Simulation summary

HSE run on rutile MgF2, As_i, with the pure elements as reservoirs (remark: a lower state may be missing; not checked against measurements) finished: formation energy with Fermi level at valence band top (charge -1) = 14.68 eV, formation energy with Fermi level at valence band top (charge -2) = 22.61 eV, formation energy with Fermi level at valence band top (charge -3) = 31.06 eV
PBE0-D3(BJ) run on gaseous IrCp(CO)(PF3) finished: dipole moment = 3.85 D, HOMO energy = -6.16 eV, calculated HOMO-LUMO gap = 5.34 eV, zero-point energy = 274.1 kJ/mol, standard entropy at 298 K = 462 J/(mol K), harmonic wavenumber of the strongest infrared band = 2102 cm-1
harmonic transition-state theory on rev-vdW-DF2 run on elementary step Rh(CH2CHCH2)3* → Rh(CH2CHCH2)2* + CH2CHCH2* on Rh(111) at an O precoverage of 10.2 nm⁻², 1.57 nm² cell (remark: this method missed its lab check on clean surfaces' barriers; the path may rise further; any barrier to entering the layer is left out; only an estimate, as no saddle converged; may be too fast, as any rise to the separated fragments isn't counted) finished: log10 of the reaction probability per collision from the gas (300 °C, if the layer doesn't block it) = 0.0
rev-vdW-DF2 run on the reaction Hf(NH3)* → Hf* + NH3* on Hf/N-terminated HfN(100) (remark: this method puts whole depositions too far uphill; the program warned about an electronic state) finished: reaction energy (each species adsorbed separately) = 0.03 eV
r2SCAN with HSE06 band edges run on sapphire (Al2O3), Sb_Al, with the pure elements as reservoirs (remark: not checked against measurements) finished: formation energy with Fermi level in mid gap = 8.48 eV, most stable charge with Fermi level in mid gap = 2 e
r2SCAN on HSE06 geometries run on alpha-quartz SiO2, Cr_Si, charge 0, spin 1, about C2 symmetry, nucleus: Cr with 4 O at 1.74 Å, part of the defect and with the most spin (remark: not checked against measurements) finished: quadrupole coupling eQVzz/h of ⁵³Cr = 2.23 MHz
HSE06 on r2SCAN geometries run on low-density non-crystalline InGaZnO4 (mass density 5.53 g/cm³), O atom (bonded to 2 In and 2 Zn; 3.46 Å from the defect) at interstitial H (charge -1; as a hydroxyl; nearest metals Ga at 2.4 Å, Zn at 2.5 Å, In at 3.1 Å, Ga at 3.4 Å and Zn at 3.6 Å) (remark: such values missed their lab check; a learned potential made the glass; metals trap two of the electrons, and in HSE06 such forms are almost never as stable as charge +1; includes a lasting rearrangement of the glass) finished: quadrupole coupling C_Q of ¹⁷O = 2.38 MHz
ωB97X-D3(BJ) run on gaseous WO2Br2, name: dibromodioxotungsten finished: Hirshfeld charge on the W atom = 0.71 e, Hirshfeld charge on each O atom = -0.29 e, Hirshfeld charge on each Br atom = -0.06 e
RPBE run on B2 ScAg (Pm-3m, cubic) (remark: not checked against measurements) finished: squared Drude plasma energy = 22.6 eV²
ωB97M-V//ωB97X-D3(BJ) run on gaseous InMe(NiPr2), name: (diisopropylamido)(methyl)indium finished: In 5p share of the orbital emptied by vertical ionization = 35 %, In 5s share of the orbital emptied by vertical ionization = 29 %, C 2p share of the orbital emptied by vertical ionization = 16 %, N 2p share of the orbital emptied by vertical ionization = 7 %, share of the orbital emptied by vertical ionization that lies outside the free atoms' occupied shells = 6 %, root-mean-square radius of the orbital emptied by vertical ionization = 2.0 Å
B2GP-PLYP-D3(BJ)//ωB97X-D3(BJ) run on the gas-phase dissociative electron attachment e⁻ + Ir(Me-amd)(CO) → Ir(CO) + Me-amd⁻, Me-amd: N,N'-dimethylacetamidinato (remark: not checked against measurements) finished: thermochemical threshold energy at 0 K = 2.00 eV
HSE06 on r2SCAN geometries run on amorphous Ga2O3, Ga atom (bonded to 4 O at 1.82 to 1.88 Å), defect-free, quenched sample 3 (remark: such values missed their lab check; a learned potential made the glass) finished: quadrupole coupling C_Q of ⁷¹Ga = 24.3 MHz